Simulation summary

## Ta4As3P (C2, no. 5)
PET-OMAD-S (machine-learned potential) results
bulk modulus: 186 GPa

## B2 LiMg (Pm-3m)
DFT (LDA) results
bulk modulus: 29 GPa

## B4P3N (P-43m, no. 215)
PET-OMAD-S (machine-learned potential) results
bulk modulus: 193 GPa

## ZnCdGeSiO6 (Pc, no. 7)
MACE-MPA-0 (machine-learned potential) results
bulk modulus: 206 GPa